Computed values

HfTiSi, slab model of the (101) surface, slab thickness of about 10 Å, indexed in the ordered cell, Ti atoms nearest the surface replaced with V by PBEsol => workfunction 3.29 eV
rhombohedral Sr4CaAl9 (R-3m, rhombohedral), neutral Ca self-interstitial, 28-atom supercell, elemental reference states by r²SCAN => formation energy 0.56 eV
CsF2, slab model of the (001) surface, thickness of about 11 Å, with substitution of the outermost F by Cl by v2-sregTM => workfunction 6.29 eV
(110)-oriented tetragonal In2SbBi surface (I-42d, tetragonal), 7.0 Å thick film by HSE06 (remark: doubtful: it includes the strain energy of another functional's geometry) => E_surf 0.37 J/m²
(010)-oriented monoclinic CuIn2Sn2 surface (C2/c, monoclinic), 11.5 Å thick film by r²SCAN => workfunction 4.02 eV
MgHg2Zn2Te5 (R3m) by r²SCAN => reciprocal of the direction-averaged inverse hole effective mass 0.154 m0
(001)-oriented monoclinic Mg2IrZn2 surface (C2/c, monoclinic), 9.9 Å thick film by r2SCAN+D3(BJ) => workfunction 3.96 eV
(110)-oriented cubic NbVMo2 surface (Fm-3m, cubic), 6.6 Å thick film by HISS+SOC => computed VBM–CBM gap 0.00 eV